{"formula": "SnPtO₄", "sg": "I4₁md, #109", "case": "substitutional iron on the platinum site, 25% Fe-doped", "xc": "r2SCAN", "lattice constant a [Å]": 6.573, "lattice constant c [Å]": 6.349, "mean distance from the doped site to its 6 nearest neighbours [Å]": 2.008, "change in volume per atom [%]": -0.508}
{"formula": "wurtzite magnesium telluride", "sg": "P6₃mc, #186", "case": "substitutional selenium on the magnesium site, sublattice concentration 1/18", "xc": "HSE06", "lattice constant a [Å]": 4.561, "lattice constant c [Å]": 7.567, "mean distance from the doped site to its 4 nearest neighbours [Å]": 3.014, "change in volume per atom [%]": 0.946}
{"formula": "In₂Ga₃P₂As₃", "sg": "Cm, #8", "xc": "r2SCAN", "lattice constant a [Å]": 7.051, "lattice constant b [Å]": 4.072, "lattice constant c [Å]": 16.84}
{"formula": "In₅PAs₃Sb", "sg": "C2, #5", "xc": "r2SCAN", "lattice constant a [Å]": 6.159, "lattice constant b [Å]": 30.76, "lattice constant c [Å]": 4.356}
{"formula": "trilithium nitride (Li₃N)", "sg": "P6/mmm, #191", "case": "substitutional sulfur on the nitrogen site, sublattice concentration 1/8", "xc": "r2SCAN", "lattice constant a [Å]": 3.669, "lattice constant c [Å]": 3.985, "mean distance from the doped site to its 8 nearest neighbours [Å]": 2.294}
{"formula": "Mg₂HfIn", "sg": "P4/mmm, #123", "case": "substitutional germanium on the indium site, sublattice concentration 1/8", "xc": "r2SCAN", "lattice constant a [Å]": 4.293, "lattice constant c [Å]": 4.505, "mean distance from the doped site to its 12 nearest neighbours [Å]": 3.054, "change in volume per atom [%]": -1.306}
{"formula": "Ra₂YOsO₆", "sg": "Fm-3m, #225", "case": "substitutional potassium on the radium site, sublattice concentration 1/8", "xc": "r2SCAN", "remark": "not the ground state", "lattice constant a [Å]": 8.434, "mean distance from the doped site to its 12 nearest neighbours [Å]": 3.014, "change in volume per atom [%]": -0.956}
{"formula": "La2BiO2", "sg": "Fmmm", "xc": "PBEsol", "lattice constant a [Å]": 5.702, "lattice constant b [Å]": 5.696, "lattice constant c [Å]": 14.04, "density [g/cm³]": 7.555, "mean distance to the nearest neighbour [Å]": 2.612, "mean distance from La to its 4 nearest neighbours [Å]": 2.350}
{"formula": "WMn2", "sg": "P63/mmc", "case": "Mg substituting for Mn (site 1 of 2), 1 in 24", "xc": "r2SCAN", "lattice constant a [Å]": 4.685, "lattice constant c [Å]": 7.744, "mean distance from the doped site to its 6 nearest neighbours [Å]": 2.459, "change in volume per atom [%]": 1.143}
{"formula": "CaPd₄Au₈", "sg": "C2/m, #12", "xc": "r2SCAN", "lattice constant a [Å]": 10.76, "lattice constant b [Å]": 9.199, "lattice constant c [Å]": 5.582}
{"formula": "MgNiSi", "sg": "Pnma", "case": "Fe substituting for Ni, 1 in 8", "xc": "r2SCAN", "lattice constant a [Å]": 6.370, "lattice constant b [Å]": 3.944, "lattice constant c [Å]": 6.697, "mean distance from the doped site to its 4 nearest neighbours [Å]": 2.281, "change in volume per atom [%]": -0.304}
{"formula": "TaNb₃AsP₃", "sg": "Cm, #8", "xc": "r2SCAN", "lattice constant a [Å]": 15.30, "lattice constant b [Å]": 3.371, "lattice constant c [Å]": 12.00}